First-principles data

When wurtzite GaN containing 33.3 at.% yttrium relative to total cations (biaxially strained (-1%) (0001) film, single Ga$_{32}$Y$_{16}$N$_{48}$ SQS, coherent polarization reversal through the layered hexagonal phase) is calculated with DFT-LDA (remark: not checked against measurements), the polarization reversal barrier is 365.4 meV per formula unit and the energy of the switched state relative to the initial state, with the dopant sites unchanged is 0.6 meV per formula unit.
We ran r²SCAN+rVV10 on the band of the rock of GeH3 bonded to Ge (mixed with the rock of GeH3 bonded to Si; 2 modes per cell) at the reacting site after the step Ge2H6(g) → GeH3* + GeH3* (at neighbouring atoms of two dimers in one row (bare Si and bare Ge)) on otherwise H-passivated Si(001)-(2×1) surface (lateral cell size 2.4 nm²) (remark: the product may have lower forms) and found that its harmonic vibrational frequency (intensity-weighted average) is 463 cm⁻¹ and its ω$_{harm}$ (D in place of H) is 337 cm⁻¹.
When the gas-phase reaction InI3 + HF → InFI2 + HI is calculated with ωB97M-V, the absolute wavenumber of the transition state's imaginary normal mode is 302 cm⁻¹, the TS F-H bond distance (cleaving bond) is 1.578 Å, the TS In-I bond distance (cleaving bond) is 3.019 Å, the forming I-H bond length in the transition state is 1.687 Å and the forming In-F bond length in the transition state is 2.024 Å.
When the gas-phase reaction Rh(dmap)3 + H2 → RhH(dmap)2 + Hdmap (dmap: 1-dimethylamino-2-propoxo) is calculated with PBE0-D3(BJ) (remark: not checked against measurements), the heat of reaction at 298 K (ΔH, negative if exothermic) is -31.7 kJ mol⁻¹ and the molar reaction entropy Δ_rS_m at 298 K and 1 bar is 124 J/(mol K).
We ran transition-state theory with Eckart tunneling on r²SCAN-D4//ωB97X-D3(BJ) on the gas-phase oxidative addition of H$_2$ to IrH(CO)$_3$ to form IrH$_3$(CO)$_3$ (remark: the same calculation in ωB97M-V missed its lab check on rates; may be far slower at low pressure) and found that its common logarithm of the high-pressure limiting rate coefficient in cm³ molecule⁻¹ s⁻¹ at 100 °C is -10.4, its common logarithm of the high-pressure limiting rate coefficient in cm³ molecule⁻¹ s⁻¹ at 200 °C is -10.4, its common logarithm of the high-pressure limiting rate coefficient in cm³ molecule⁻¹ s⁻¹ at 300 °C is -10.3 and its common logarithm of the high-pressure limiting rate coefficient in cm³ molecule⁻¹ s⁻¹ at 400 °C is -10.3.
When an O vacancy in a stack of amorphous Al2O3 between TaN(001) electrodes with 4.8 more O per nm² (9.5 Å from the electrode's outer plane at interface 1, in the amorphous Al2O3, at a site bonded to 2 Al, 8.0×10¹³ per cm²) is calculated with LAK (remark: one site in one model; unstable Bader basins), the defect-induced gain in Bader electrons of the electrode is -0.01.
When an O atom (bonded to 3 Zn; to 4 Zn without the defect; 1.62 Å from the defect) at an O vacancy holding two H (charge +2; as one H on metal and a hydroxyl; the missing O was bonded to 1 In and 3 Zn; nearest metals Zn at 1.9 Å, Zn at 1.9 Å, In at 2.4 Å, Zn at 2.5 Å and Zn at 3.0 Å) in a-InZnO (In:Zn = 1:3) is calculated with r²SCAN (remark: not checked against measurements; a learned potential made the glass; without the cell's charged background, about 0.2 eV higher per unit of positive charge; with the core hole its sign may differ), the initial-state oxygen 1s core-electron binding energy minus its mean value in the film without defects is -0.10 eV and the O 1s binding energy shift in the initial-state approximation, relative to the same atom without the defect is -0.03 eV.
When the reaction [C2H5O]* + Ru(EtCp)2 → EtCp* + [C2H5O]Ru(EtCp) (Ru(EtCp)2 = bis(ethylcyclopentadienyl)ruthenium) at a full inhibitor layer of ethanol (bound by EtOH + OH* → C2H5O* + H2O; 4.5 per nm²), less one molecule per cell, on hydroxylated ($\bar{1}$11) surface of monoclinic ZrO$_2$, with 4.5 bridging OH groups per nm² (lateral cell area: 1.33 nm²) is calculated with optB88-vdW//r²SCAN+rVV10 (remark: not checked against measurements; the separated products may be too high), the reaction energy between isolated reactants and isolated products is 2.79 eV.